Computed values

Task: estimate the DFT (r2SCAN) result for Ag6SiO4(SO4) in I41/amd.
Answer: modulus of rigidity 23.3 GPa, modulus of elasticity in tension 64.2 GPa, negative ratio of transverse to axial strain 0.38, density 6.39 g cm⁻³, bulk modulus of elasticity 85.4 GPa and elastic anisotropy index Aᵁ 0.36

Task: estimate the DFT (r2SCAN) result for Ca$_2$Sc$_3$Pt$_4$ in P2$_1$/c.
Answer: nearest-neighbour bond length d(Sc–Pt) 2.70 Å and nearest-neighbour bond length d(Ca–Pt) 2.96 Å

Q: What does DFT (r2SCAN) give for Mn$_2$Pd$_8$Sn in C2/m?
A: The DOS at E$_F$ is 0.34 per eV per atom.

Q: What does DFT (r2SCAN) give for Zr$_3$Rh$_2$PtAl$_3$ in P$\bar{6}$2m?
A: The Zr-4d N(E$_F$) per eV per Zr atom is 0.58, the Rh-4d N(E$_F$) per eV per Rh atom is 0.37, the Pt-5d N(E$_F$) per eV per Pt atom is 0.17 and the Al-3p N(E$_F$) per eV per Al atom is 0.38.